First-principles data

compound; space group; functional; remark; ω_max(Γ) [1/cm]
Hg4CdSe4Te; Imm2; Stillinger-Weber (force field); without LO-TO splitting; 236
Sn2HgNiU2; P-6m2; PET-OMat-S (machine-learned potential); without LO-TO splitting; 148
CuBa4; Fdd2; MACE-MPA-0 (machine-learned potential); without LO-TO splitting; 114
Al2NiB2; P4/mbm; PBEsol; without LO-TO splitting; 804